{"formula": "K3RbAg2Sb2", "sg": "Pm", "xc": "HSE06", "remark": "doubtful: it includes the strain energy of another functional's geometry", "Rb2AgSb–K2AgSb mixing energy (Cmcm endmembers as reference) [meV atom⁻¹]": 2.712}